DFT results

| Crystal | Symmetry | Functional | Result |
|---|---|---|---|
| Cs2RbLuF6 | Fm-3m | r2SCAN meta-GGA | crystallographic density Dx 4.84 g cm⁻³; formation energy with respect to competing phases 7 meV per atom; cohesive energy (E_coh) 4.73 eV atom⁻¹ |
| Lu2Ni2I | P63/mmc | a learned potential, on a structure that the potential relaxed and DFT didn't | V_MLIP (MLIP-relaxed geometry, not DFT-relaxed) 22.08 Å³/atom; formation energy from a machine-learning potential on its own relaxed structure without DFT relaxation -0.688 eV atom⁻¹; MLP-predicted formation energy with respect to competing phases for a structure relaxed by the MLP only, without DFT 100 meV per atom |